DFT results

formula & space group & case & method & E_vac − EF [eV] \\
\hline
Hf1 Ni4 Si2(1 1 1) slab & P4₂/mnm, no. 136 & spin-unpolarized & r2SCAN & 4.32 \\
Ga1 Si1 Ta1(1 1 1) slab & Cmcm, no. 63 & - & r2SCAN & 4.32 \\
Ga1 Ta1 Zn2(1 1 0) slab & P4/mmm, no. 123 & - & r2SCAN & 4.17 \\
β-NdIr₂Si₂(1 1 2) slab & - & - & r2SCAN & 4.07 \\